Formula & Space group & System & Functional & Remark & Result \\
\hline
Si$_2$N$_2$O & #36 & O antisite on the N site, charge-state-specific ground-state geometry & DFT (r2SCAN) & not checked against measurements & (+1/-1) transition level above the valence band 3.88 eV; dε(+1/-1)/dP, referenced to the VBM 24 meV/GPa; rate of change with pressure of E$_C$ − E$_T$ for the (+1/-1) level 42 meV/GPa \\
lone Sb atom on a substrate-free h-BN monolayer having a single vacancy at an N site & - & - & HSE06+rVV10 on r2SCAN+rVV10 geometries & not checked against measurements & activation energy for passing through the sheet from above, starting from the landing site 6.44 eV; penetration barrier from below, relative to the landing site 6.45 eV \\
clean TiN (100) facet & - & reaction Ru(EtCp)(dmpd) → Ru(EtCp)* + dmpd* (Ru(EtCp)(dmpd) = (2,4-dimethylpentadienyl)(ethylcyclopentadienyl)ruthenium) at a full inhibitor layer of aniline (bound by aniline → C6H6N* + ½ H2; 4.5 per nm²), less one molecule per cell,, 1.78 nm² surface unit cell, gas-phase pressure of 10 Pa & transition-state theory on rev-vdW-DF2//r2SCAN+rVV10 & not checked against measurements; a structure isn't fully relaxed; from a constrained structure, not a true saddle; its electronic state is in doubt; the inhibitors move aside, over an unknown barrier; with estimated vibrations & Arrhenius E$_a$ of the reaction from the adsorbed state at 250 °C 4.36 eV; base-10 logarithm of the unimolecular rate constant from the adsorbed state in s⁻¹ at 250 °C -28.4 \\
MgO & #225 & pair made of a vacancy on the Mg sublattice and a substitutional F impurity at the O site, charge -1, atom: F with 5 Mg at 2.06 to 2.18 Å, part of the defect & DFT (r2SCAN) & - & QTAIM atomic charge of F in the ground state -0.92 e \\
amorphous form of InGaZnO$_4$ & - & O atom (of a hydroxyl; neighbours Ga at 1.95 Å (which has 4 O), In at 2.31 Å (5 O), In at 2.37 Å (5 O); H at 0.983 Å; 0.98 Å from the defect) at interstitial H (charge +1; as a hydroxyl; nearest metals Ga at 2.4 Å, Ga at 2.6 Å, In at 2.7 Å, In at 2.8 Å and In at 2.8 Å), broadened by 1 eV, energy scale aligned to the experimental peak of ZnO & r2SCAN with a full core hole & such values missed their lab check; a learned potential made the glass & E$_{onset}$ (O K-edge, σ = 0.25 Mb) 533.65 eV; intensity-weighted mean energy of the O K-edge absorption (528–548 eV) 539.43 eV; 1st peak energy in O K-XANES (of 2 peaks) 538.4 eV; O K-edge absorption peak energy (2nd of 2 peaks) 544.9 eV \\
gas-phase dissociative electron attachment e⁻ + SiMe(OSiH3) → Si(OSiH3) + CH3⁻ & - & - & r2SCAN-D4//ωB97X-D3(BJ) & not checked against measurements & 0 K thermochemical limit for the reaction 3.06 eV \\
(101) surface of α-cristobalite SiO$_2$ with a single-silanol density of 4.9 nm⁻² & - & etch step (*O)2HfF2 + H2O(g) → (*O)HfF2(OH) + *OH (H2O breaking the Hf-O back bond; once the site has reacted with 1 HF; Hf in place of the reacting Si atom; the site also has a dative bond to *OH), simulation box with 1.63 nm² in-plane area & transition-state theory on RPBE//r2SCAN+rVV10 & r2SCAN+rVV10 missed its lab check on barriers & log10 of the rate of passage through the TS in s⁻¹ per free site from the gas-phase reactant at 1 Torr and 250 °C -3.0; log10 of the rate of passage through the TS in s⁻¹ per free site from the gas-phase reactant at 1 Torr and 600 °C -0.9; log10 of the rate constant in s⁻¹ for reaction from the adsorbed state at 25 °C -2.4; log10 of the rate constant in s⁻¹ for reaction from the adsorbed state at 250 °C 3.9; log10 of the rate constant in s⁻¹ for reaction from the adsorbed state at 600 °C 7.3 \\
gaseous Sb(CF3)Cl2⁻ & - & doublet, anion of: dichloro(trifluoromethyl)antimony & ωB97X-D3(BJ) & - & distance between the antimony and carbon atoms 2.231 Å; Sb–Cl distance (center to ligand) 2.558 Å; angle C-Sb-Cl 86 deg; Cl-Sb-Cl bond angle 161 deg \\